Computed values

With r2SCAN+rVV10, we obtain for Pm-3m YZn(100) on Cmcm Sr3Sn2O7(100) (remark: this method failed a lab check: work of separation) a work per unit area to separate the interface into two free surfaces of 1.42 J m-2. With r2SCAN+rVV10 with HSE06 band edges, we obtain for a ScAlO3(110)/NiWO4(010) junction a valence-band offset (ScAlO3 minus NiWO4) of -0.58 eV and a conduction-band offset (ScAlO3 minus NiWO4) of 2.07 eV. Calculations on P-3m1 Ge2As2Te5(0001) on Immm CsS(101) with r2SCAN+rVV10 with HSE06 band edges yield a valence-band offset (Ge2As2Te5 minus CsS) of -0.08 eV and a conduction-band offset (Ge2As2Te5 minus CsS) of -2.34 eV. Calculations on La2O2S(0001) contacted by Ti3O(0001) with r2SCAN+rVV10 with HSE06 band edges (remark: this method failed a lab check: a barrier's change between two metals on one substrate) yield an electron Schottky barrier of 0.66 eV and a hole Schottky barrier of 3.42 eV. Calculations on Au(111) on Y2SiO5(001) (X2 oxyorthosilicate structure) with r2SCAN+rVV10 yield a metal–substrate distance of 2.41 angstrom. Calculations on AlxGa1−xN (x = 0.625)/AlxGa1−xN (x = 0.0625) on a (0001) Al0.0625Ga0.9375N substrate with HSE06 + SOC yield a conduction-band offset (Al0.0625Ga0.9375N minus Al0.625Ga0.375N) of -0.657 eV, a calculated bandgap of Al0.625Ga0.375N of 4.340 eV and a calculated bandgap of Al0.0625Ga0.9375N of 3.355 eV. With r2SCAN with hybrid band edges, we obtain for amorphous Al0.6Er0.4O1.5 on top of GaN (remark: a learned potential made the glass; 4f levels left out) a ΔE_v (hole barrier) of 1.528 eV. With r2SCAN+rVV10, we obtain for CsAu(110) covered by TiGe2(001) a d_min (film–substrate) of 2.69 angstrom and a dipole-induced potential shift at the interface of 1.90 eV.